InGaZnO₄ (amorphous, quench rate = 3 K/ps), Zn atom (bonded to 4 O and 1 H; to 5 O without the defect; 1.76 Å from the defect) at interstitial H (charge -1; as H on metal; nearest metals Zn at 1.6 Å, Zn at 1.8 Å, Ga at 2.8 Å, Ga at 3.0 Å and In at 3.1 Å) by r2SCAN (remark: not checked against measurements; a learned potential made the glass; usually not the lowest form at this charge; without the cell's charged background, about 0.2 eV higher per unit of positive charge; with the core hole its sign may differ) → initial-state Zn 1s binding energy relative to the average for zinc in the defect-free film 0.22 eV, ΔEB(Zn 1s, initial state) with respect to the same site in the defect-free cell 0.04 eV